First-principles data

Q: What does r2SCAN give for a Zn atom (neighbours O at 1.92, 1.99, 2.25 and 2.37 Å; H at 1.72 Å; nearest metal Ga at 3.03 Å; 1.72 Å from the defect) at an O vacancy holding one H (charge +1; as H on metal; the missing O was bonded to 3 In and 1 Zn; nearest metals Zn at 2.1 Å, In at 2.1 Å, In at 2.6 Å, In at 2.8 Å and Ga at 3.0 Å) in a-InGaZnO4 (remark: such values missed their lab check; a learned potential made the glass; the structure isn't a minimum in HSE06)?
A: The quadrupole coupling C_Q of ⁶⁷Zn is 24.1 MHz and the field-gradient asymmetry η is 0.24.